rev-vdW-DF2 run on one I atom filling a single Pt vacancy 4.0 Å beneath the Si-terminated (011) facet of PtSi, b < a < c setting (remark: this method missed its lab check on pure metals; a whole plane shifted sideways, so it may depend on the slab's size; metastable, as a structure with a displaced host atom lies over 1 eV lower) finished: substitution energy ΔE_sub (I source: HI gas minus 0.5 H2, Pt sink: solid Pt) = 5.62 eV
HSE06 at r²SCAN's lattice run on wurtzite ZnO (P63mc), Mg on Zn's site next to interstitial H, charge +1, Cs symmetry, local vibrational mode: the 3rd highest of 7 found about its light atoms, a bend or wag of H across its bond to O finished: ω_harm = 649 cm⁻¹
r²SCAN+rVV10 run on pseudomorphic Os/Ni(100) (remark: this method missed its lab check on wetting; the program warned about an electronic state) finished: energy per atom for the first ML to go subsurface, under the outermost substrate layer = -0.13 eV
a collision-limit estimate on r²SCAN-D4//PBE0-D3(BJ) run on gas-phase reaction [AlFCl2]2 → 2 AlFCl2 (remark: not checked against measurements) finished: upper limit of log10 k∞ (k∞ in s⁻¹) at 200 °C = -1.7, upper limit of log10 k∞ (k∞ in s⁻¹) at 300 °C = 2.1, upper limit of log10 k∞ (k∞ in s⁻¹) at 400 °C = 4.7